According to harmonic transition-state theory on RPBE//rev-vdW-DF2, MoO2I2* → MoO2I* + I* on Mo(110) precovered with 10.7 O/nm² (simulation cell of 1.12 nm² in the surface plane) (remark: the layer rearranges into a higher form than its reference, and a lower one may exist; it may split as it lands; the layer has a lower arrangement that the search missed; the barrier may be far too high, as the path may not begin at the reactant's lowest pose; no saddle was found on the path) has a log10 of the rate constant of the forward reaction in s⁻¹ at 200 °C of 8.8, a log10 of the rate constant of the forward reaction in s⁻¹ at 300 °C of 9.6 and a log10 of the rate constant of the forward reaction in s⁻¹ at 400 °C of 10.2.